Simulation summary

ZrVSiGe (space group Pmm2), under 5 GPa; PBEsol; density of states within about 0.2 eV of the Fermi level 0.534 states/eV per atom
ZrTa₄C₅ (space group C2/m), (001) in-plane biaxial strain of +1.2%; PBE; density of states within about 0.2 eV of the Fermi level 0.295 states/eV per atom; energy relative to the unstrained cell 6.728 meV/atom; mean in-plane stress, positive in tension 7.666 GPa
PtPdSi2 (space group Pmn21); r2SCAN; density of states within about 0.2 eV of the Fermi level 0.215 states/eV per atom
ThHg2 (space group P63/mmc), -3.6% biaxial strain in the (10-10) plane, other dimensions held; optB88-vdW; density of states within about 0.2 eV of the Fermi level 0.513 states/eV per atom
CsYCd8 (space group C2/m); r2SCAN; density of states within about 0.2 eV of the Fermi level 0.435 states/eV per atom
CoNi₂Si₆ (space group Immm), uniaxially strained by +2% along [010], zero transverse strain; r2SCAN+rVV10; density of states within about 0.2 eV of the Fermi level 0.131 states/eV per atom
Nb₂Se₅ (space group I4/mmm), under 4 GPa; optB86b-vdW; density of states within about 0.2 eV of the Fermi level 0.475 states/eV per atom
MnP-type PdSi (space group Pnma), (010) in-plane biaxial strain of +0.8%; PBE; density of states within about 0.2 eV of the Fermi level 0.275 states/eV per atom